DFT results

α-cristobalite SiO2(101) with 4.9 single silanols per nm², reaction O-Si(OEt)3* + NH2 → O-Si(OEt)2(OCHMe)* + NH3 (hydrogen abstraction by a radical; following O-H* + Si(OEt)4 → O-Si(OEt)3* + EtOH; the grafted Si is bonded to one O of the surface), 1.63 nm² cell by transition-state theory on r2SCAN+rVV10 (remark: not checked against measurements; depends by tenths of an eV on whether the radical is hydrogen-bonded; depends on whether the radical takes a hydrogen bond) -> lg(r/s⁻¹) per vacant site for reaction from the gas phase at 100 °C and 1 Torr 3.1, lg(r/s⁻¹) per vacant site for reaction from the gas phase at 200 °C and 1 Torr 3.1, lg(r/s⁻¹) per vacant site for reaction from the gas phase at 300 °C and 1 Torr 3.1, lg(r/s⁻¹) per vacant site for reaction from the gas phase at 400 °C and 1 Torr 3.2, log10 of the first-order rate constant in s⁻¹ for barrier crossing from the adsorbed state at 100 °C 9.6